First-principles data

Within PBEsol on r²SCAN+rVV10 geometries, a short-circuited Rh(111)/Hf0.5Zr0.5O2(111)/Rh(111) capacitor with the film in the ferroelectric Pca2_1 phase (6 cation planes thick, ordered alloy, fcc Rh strained to fit the film, abrupt single-domain model, polarization counted from cubic fluorite, with 1/2 O removed for each outermost cation at its top interface) (remark: not checked against measurements) is found to have a difference between the polarities in the two interfaces' mean electron barrier (polarized up minus down) of -0.02 eV and an energy difference between the polarities (polarized up minus down) of -0.03 J/m².
Within PBEsol on r²SCAN+rVV10 geometries, a shorted capacitor of polar (Pca21) Hf0.5Zr0.5O2 (001) between N-ended TiN(111) electrodes (8 cation planes thick, ordered alloy, rock-salt TiN strained to fit the film, abrupt single-domain model, polarization counted from cubic fluorite, with 1 O removed for each outermost cation at its top interface) (remark: not checked against measurements; an electrode reconstructed) is found to have a difference between the polarities in the two interfaces' mean electron barrier (polarized up minus down) of -2.11 eV and an energy difference between the polarities (polarized up minus down) of 1.57 J/m².
a shorted MIM capacitor with a wurtzite AlN(0001) dielectric and Pt(111) electrodes (8 cation planes thick, fcc Pt strained to fit the film, abrupt single-domain model, with 1/3 N added for each outermost cation at its top interface) was studied in r²SCAN+rVV10 (remark: not checked against measurements; an electrode reconstructed), where its difference between the polarities in the two interfaces' mean electron barrier (polarized up minus down) equals 0.19 eV, its energy difference between the polarities (polarized up minus down) equals -0.09 J/m² and its voltage on the top electrode that makes both polarities equally stable (to first order) equals 0.03 V.
Within TASK on r²SCAN+rVV10 geometries, a tetragonal P4mm KNbO3(001) slab between two Ru-terminated RuAl(001) contacts held at the same potential (film 16 cation planes thick, bottom/top terminal layers NbO2/KO, CsCl-type RuAl electrodes adopting the film's in-plane lattice parameter, abrupt, single-domain) (remark: not checked against measurements; the electrode is strained by up to 5.8%; sensitive to the k-mesh; carriers spilled into the film in r2SCAN+rVV10, so barriers and fields reflect a pinned band edge, not the interface) is found to have a difference between the polarities in the two interfaces' mean electron barrier (polarized up minus down) of 0.29 eV.